DFT results

[DD-r²SCANH with spin-orbit coupling] cubic strontium aluminum niobate (Sr2AlNbO6) (No. 225): offset of the lowest direct gap above the band gap computed with DD-r²SCANH = 0.00 eV
[DD-r²SCANH with spin-orbit coupling] monoclinic Hg2OI (No. 15): offset of the lowest direct gap above the band gap computed with DD-r²SCANH = 0.19 eV
[DD-r²SCANH with spin-orbit coupling] monoclinic SbS2 (No. 12): offset of the lowest direct gap above the band gap computed with DD-r²SCANH = 0.31 eV
[DD-r²SCANH with spin-orbit coupling] AgZnGaSe3 (C2221): offset of the lowest direct gap above the band gap computed with DD-r²SCANH = 0.00 eV
[DD-r²SCANH with spin-orbit coupling] Ga2TeS2 (Cc): offset of the lowest direct gap above the band gap computed with DD-r²SCANH = 0.06 eV
[DD-r²SCANH with spin-orbit coupling] orthorhombic SrHf4N6 (No. 63): offset of the lowest direct gap above the band gap computed with DD-r²SCANH = 0.00 eV
[DD-r²SCANH with spin-orbit coupling] Sb4Te3Se3 (Pmc21): offset of the lowest direct gap above the band gap computed with DD-r²SCANH = 0.06 eV
[DD-r²SCANH with spin-orbit coupling] rhombohedral ZnIn2SnO6 (No. 146): offset of the lowest direct gap above the band gap computed with DD-r²SCANH = 0.03 eV